At the a mean-field microkinetic model on RPBE//rev-vdW-DF2 (worse than guessing on published processes) level, Ru(acac)3-based thermal ALD of ruthenium on ruthenium (10-15) with O₃ as the reactant gas (doses: 10 Pa for 2 s then 100 Pa for 10 s, with 5 s purges, acac: acetylacetonate) (remark: this model missed its lab check; every site acts as a step edge in the model; the precursor already loosens a ligand as it lands; the model has no sink for the precursor's carbon, so any that stays limits growth; saturation is unsure, as dense layers rebuild the surface; self-limited growth) shows a net growth per cycle of ruthenium at a deposition temperature of 200 °C of 1.1 atoms/nm².